First-principles data

Cleavage on the (111) plane of RuTi (space group Pm-3m) (cut between atomic planes 0.89 Å apart, with Ti outermost on one side and Ru on the other) was studied in r²SCAN, where its dangling-bond density of the as-cut surface equals 73.7 per nm² and its P-wave modulus perpendicular to the plane equals 354 GPa.
Within r²SCAN, cleavage on the (001) plane of Rh2Si (space group Pnma) (Co2Si-type structure, axes b < a < c, cut between atomic planes 0.80 Å apart, with Rh outermost on both sides) is found to have a dangling-bond density of the as-cut surface of 65.3 per nm² and a P-wave modulus perpendicular to the plane of 368 GPa.
Cleavage on the (100) plane of NiGa (space group Pm-3m) (cut between atomic planes 1.44 Å apart, with Ga outermost on one side and Ni on the other) was studied in r²SCAN, where its dangling-bond density of the as-cut surface equals 72.4 per nm² and its P-wave modulus perpendicular to the plane equals 202 GPa.
(110) cleavage of disilicon dinitride oxide (Si2N2O) (space group Cmc2_1, #36) (sinoite, c < b < a, separation between layers spaced 1.47 Å, N outermost on each face) was studied in r²SCAN, where its dangling-bond density of the as-cut surface equals 7.9 per nm² and its P-wave modulus perpendicular to the plane equals 250 GPa.
Within r²SCAN, cleavage on the (0001) plane of ZnS (space group P63mc) (wurtzite structure, cut between atomic planes 2.34 Å apart, with Zn outermost on one side and S on the other) is found to have a dangling-bond density of the as-cut surface of 8.0 per nm² and a P-wave modulus perpendicular to the plane of 151 GPa.
Within r²SCAN, (100) cleavage of nickel disilicide (NiSi2) (space group Fm-3m, #225) (cubic fluorite, opposite faces terminated by Si and Ni respectively, layer spacing 1.35 Å at the cleavage plane) is found to have a dangling-bond density of the as-cut surface of 41.4 per nm² and a P-wave modulus perpendicular to the plane of 205 GPa.
Within r²SCAN, (101) cleavage of titania (TiO2) (space group I4_1/amd, #141) (anatase, split between layers spaced 1.18 Å apart, with O as the outermost layer on each side) is found to have a dangling-bond density of the as-cut surface of 10.3 per nm² and a P-wave modulus perpendicular to the plane of 335 GPa.